- InGaZnO₄ in the amorphous phase, Zn atom (bonded to 5 O; 2.97 Å from the defect) at interstitial H (charge -1; as H on metal; nearest metals Zn at 1.6 Å, Ga at 1.7 Å, Zn at 3.0 Å, Zn at 3.2 Å and Ga at 3.3 Å): r2SCAN meta-GGA (remark: such values missed their lab check; a learned potential made the glass; usually not the lowest form at this charge; the sign means little, as η is near 1) quadrupole coupling C_Q of ⁶⁷Zn -12.2 MHz, field-gradient asymmetry η 0.99